Simulation summary

Calculations on an unsupported 6-cation-layer (100) slab cleaved from ferroelectric o-HfO2 (Pca21) (polar axis c, with 1 HF taken up on each face per 25 Å² cell) with HSE06 on r2SCAN+rVV10 geometries (remark: not checked against measurements; the bare film is only metastable; sensitive to the arrangement of H) yield an IP − IP_bare (each from the bulk valence band edge and averaged over both faces) of 0.06 eV. Calculations on a slab model of the monoclinic Hf0.5Zr0.5O2 (010) surface (P21/c, free-standing, 6 cation layers) (Hf and Zr in alternate planes, with 2 × (O replaced by 2 F) on each face per 27 Å² cell) with one-shot HSE06 on r2SCAN+rVV10 orbitals and geometries (remark: not checked against measurements) yield an IP − IP_bare (each from the bulk valence band edge and averaged over both faces) of 0.47 eV. With r2SCAN+rVV10, we obtain for a free-standing (010) slab of antipolar orthorhombic (Pbca) ZrO2 with 6 cation layers (indexed on a 10.1 × 5.3 × 5.1 Å cell, with 5 H2O taken up on each face per 51 Å² cell) (remark: not checked against measurements; the bare film is only metastable; some molecules are loosely bound and turn easily; sensitive to the arrangement of H) an IP − IP_bare (each from the bulk valence band edge and averaged over both faces) of -2.30 eV.